Q: What does vdW-DF-C09 give for monoclinic Ga5YN6 (Cm)?
A: The electron effective mass m* is 0.17 m_0.

Q: What does r2SCAN give for rhombohedral ordered Sc0.5Al0.5N (R-3m)?
A: The electron effective mass m* is 0.39 m_0.